Simulation summary

Calculations on tetragonal ordered GaP0.5As0.5 (P-4m2, #115) with DFT-PBEsol (remark: doubtful) yield a ⟨ε∞⟩ of 12.08 and a directionally averaged long-wavelength refractive index of 3.475.

In experiments on unstrained KZnF3 (Pm-3m), the refractive index is 1.53 (at 589 nm). In experiments on unstrained KZnF3 (cubic perovskite, Pm-3m), the electronic permittivity is 2.34. Calculations on cubic perovskite KZnF3 (Pm-3m) (-0.8% uniaxial strain along [001]) with AM05 yield a ⟨ε∞⟩ of 2.364, a directionally averaged long-wavelength refractive index of 1.538 and a refractive index difference ne − no of -0.001.

Measurements on BN (cubic) find an electronic permittivity of 4.5 (polycrystal, 298 K, hot-pressed compact of crystallites, infrared reflectivity oscillator analysis). Calculations on w-BN (P63mc, #186) with PBE+D3(BJ) yield a ⟨ε∞⟩ of 4.545.

With DFT-PBEsol, we obtain for tetragonal ordered Sn0.1Si0.9 (I-4, #82) (remark: doubtful) a ⟨ε∞⟩ of 14.36 and a directionally averaged long-wavelength refractive index of 3.789.

Calculations on orthorhombic MgCdZnO3 (Imm2, #44) (uniaxial strain ∥ [100]: +3%) with DFT-PBE (remark: doubtful) yield a ⟨ε∞⟩ of 5.038 and a directionally averaged long-wavelength refractive index of 2.244.

Calculations on beta-NaS (P63/mmc) with DFT-PBEsol (remark: doubtful) yield a ⟨ε∞⟩ of 4.303 and a directionally averaged long-wavelength refractive index of 2.074.

Calculations on orthorhombic YTlBr4 (Cmmm, #65) with DFT-PBEsol yield a ⟨ε∞⟩ of 3.857.

With DFT-PBEsol, we obtain for tetragonal Ti2Pt2GeSi (P-4m2, #115) (-0.75% biaxial strain parallel to (001)) (remark: doubtful) a ⟨ε∞⟩ of 18.50 and a directionally averaged long-wavelength refractive index of 4.302.